Simulation summary

HSE06 gives a neutral Sc vacancy (3-fold site) in Sc3N2 in P-3m1, No. 164 (35-atom cell) a mean density of states in a window of roughly ±0.4 eV centred on E_F of 0.224 states/eV per atom.

PBEsol predicts that Ga-site Al in Hf4AuGaN2 in P-6m2, No. 187 (1 in 4) has a mean density of states in a window of roughly ±0.4 eV centred on E_F of 0.389 states/eV per atom.

r2SCAN gives Ru5Co3 in P3m1, No. 156 a mean density of states in a window of roughly ±0.4 eV centred on E_F of 0.938 states/eV per atom, a spin polarization near the Fermi level of -11.65 % and a largest atomic spin magnetic moment of 1.943 μ_B.

r2SCAN gives a neutral Si antisite on the Rh site (next to 6 Rh, 2 Si and 4 Ti) in Ti2Rh5Si in Pbam, No. 55 (32-atom cell) a mean density of states in a window of roughly ±0.4 eV centred on E_F of 0.367 states/eV per atom.

HISS gives Pt2Cu13 in P-1, No. 2 a mean density of states in a window of roughly ±0.4 eV centred on E_F of 0.236 states/eV per atom.

r2SCAN+D3(BJ) gives the neutral Se self-interstitial in WVS3Se in P3m1, No. 156 (36-atom cell) a mean density of states in a window of roughly ±0.4 eV centred on E_F of 0.225 states/eV per atom, a spin polarization near the Fermi level of -37.34 %, a total spin moment m_s of the cell of 5.476 μ_B and a largest atomic spin magnetic moment of 0.882 μ_B.

MS-B86bl predicts that Fe-site In in cubic perovskite strontium ferrate(IV) (1 in 7) has a mean density of states in a window of roughly ±0.4 eV centred on E_F of 0.174 states/eV per atom, a spin polarization near the Fermi level of -9.81 %, a total spin moment m_s of the cell of 22.69 μ_B and a largest atomic spin magnetic moment of 3.142 μ_B.

r2SCAN predicts that Co-site Ir (next to 9 Co and 3 Cu) in Co3Ni3Cu4 in P3m1, No. 156 (11.1% Ir) has a mean density of states in a window of roughly ±0.4 eV centred on E_F of 0.721 states/eV per atom and a largest atomic spin magnetic moment of 2.015 μ_B.